{"compound": "VCu8", "space_group": "I4/mmm", "method": "PBEsol", "remark": "not the ground state", "cell volume per atom [Å³ per atom]": 11.7}